PbSnTeSe (space group Pmm2, orthorhombic), uniaxial strain ∥ [100]: -1% by HSE06 -> largest Te–ligand distance in the first coordination shell 3.300 Å, average transverse strain 0.366 %
Cu2HgPbSe2Te2 (space group C2), -2% uniaxial strain along [001] by r2SCAN -> largest Te–ligand distance in the first coordination shell 2.916 Å, average transverse strain 0.816 %
C6H14P4O4Te2 (space group P-1, triclinic), -2.4% (001) biaxial strain by rVV10 -> largest Te–ligand distance in the first coordination shell 2.049 Å, strain perpendicular to the (001) plane 2.246 %
BiSb3S3Te3 (space group Imm2, orthorhombic), P = 6 GPa by r2SCAN -> largest Te–ligand distance in the first coordination shell 3.277 Å, dilatation ΔV/V -9.912 %